Computed values

When an In vacancy near the interface of pseudomorphic In0.5Ga0.5As on InP(001) (0.8 Å into the InP from interface 1, at a site bonded to 2 As + 2 P) is calculated with hybrid DFT (HSE06) (remark: one site in one model; shallow levels aren't counted; the defect moves or rebonds away from this site), the charge state with the lowest formation energy at every Fermi level in the In0.5Ga0.5As gap is 1 e.